Calculated properties

GGA-PBE gives Ga₄V₂Sc₃ in P6₃/mcm, hexagonal a density ρ of 5.41 g/cm³, an energy of cohesion of 4.12 eV atom⁻¹ and a total density of states (TDOS) at EF of 0.54 per eV per atom. r2SCAN meta-GGA gives RuTiAgBaO₆ in F4̄3m, cubic a density ρ of 6.73 g/cm³, a formation energy ΔEcp relative to the most competing phases of 71 meV atom⁻¹ and an energy of cohesion of 5.35 eV atom⁻¹.